{"formula": "electron-impact ion-pair formation from gas-phase Ta(O)H giving TaO⁺ and H⁻", "xc": "B2GP-PLYP-D3(BJ)//ωB97X-D3(BJ)", "remark": "not checked against measurements; a ground state's spin is unsure", "reaction threshold energy from thermochemistry at 0 K [eV]": 9.77}
{"formula": "Hf5Al3", "sg": "P63/mcm", "xc": "r²SCAN+rVV10//rev-vdW-DF2", "remark": "has imaginary modes", "ΔH_f [eV/atom]": -0.34}
{"formula": "CoI₂ on Si-terminated CoSi₂(111)", "xc": "detailed balance with unit sticking on r²SCAN+rVV10//rev-vdW-DF2", "remark": "the same calculation in rev-vdW-DF2 missed its lab check on binding energies", "log10 k_des (s⁻¹) at 200 °C": -18.8, "log10 k_des (s⁻¹) at 300 °C": -12.5, "log10 k_des (s⁻¹) at 400 °C": -8.1}
{"formula": "Si", "case": "Al_Si-Crᵢ, spin-5/2 defect with charge 0 in a roughly C_3v configuration", "xc": "r²SCAN on HSE06 geometries", "integrated spin density summed over all Al sites [electrons]": 0.09, "integrated spin density summed over all Cr sites [electrons]": 3.73, "integrated spin density summed over all Si sites [electrons]": 1.18}
{"formula": "β-N₄Si₃", "case": "Al_Si-Va_N, charge +1, spin 1/2, on the N site with 3 Si at a mean 1.73 Å, about Cs symmetry, nucleus: Si with 3 N at 1.69 Å, with the most spin, mean of 2 alike", "xc": "HSE", "remark": "this charge is never the stable one; the isotropic part lacks core polarization", "A_iso(²⁹Si) [MHz]": -145, "axial component b of the ²⁹Si hyperfine tensor (A∥ = a + 2b) [MHz]": -19.5}
{"formula": "Al₃Ti", "sg": "I4/mmm, tetragonal", "case": "vacancy-mediated Hf diffusion, Al-site substitutional–vacancy pair, vacancy also on the Al site", "xc": "r²SCAN", "remark": "this method missed its lab check; an upper bound", "activation energy of diffusion at a fixed vacancy concentration [eV]": 1.16}
{"formula": "slab model of the antipolar orthorhombic Pbca HfO₂ (010) surface (free-standing, 6 cation layers)", "case": "indexed with a = 10.0 Å, b = 5.2 Å, c = 5.0 Å, slab cell relaxed in plane, per-area values normalized to the as-cut area, no adsorbates", "xc": "r²SCAN+rVV10", "remark": "not checked against measurements", "vertical distance from cation layer 1 to cation layer 2, counted from the surface and averaged over the upper and lower faces [Å]": 2.486, "vertical distance from cation layer 2 to cation layer 3, counted from the surface and averaged over the upper and lower faces [Å]": 2.604, "vertical distance from cation layer 3 to cation layer 4, counted from the surface and averaged over the upper and lower faces [Å]": 2.598}
{"formula": "Mo(110)-(2×1) with 0.5 ML of O in threefold hollow sites", "case": "C atom (bonded to 3 C) of intact adsorbed benzaldehyde, adsorbed at an areal density of 0.89/nm²", "xc": "r²SCAN ΔSCF on r²SCAN+rVV10 geometries", "remark": "its lab check passed, but had no case like this", "C 1s XPS peak position on a Fermi-referenced binding-energy scale calibrated with one measured line [eV]": 284.08}